{"formula": "monoclinic NiIr₂Zn", "sg": "C2/m", "xc": "r²SCAN", "states at the Fermi level [per eV per atom]": 0.76}
{"formula": "orthorhombic Ba₂Zn₂Sn₃", "sg": "Cmcm", "xc": "r²SCAN", "states at the Fermi level [per eV per atom]": 0.36}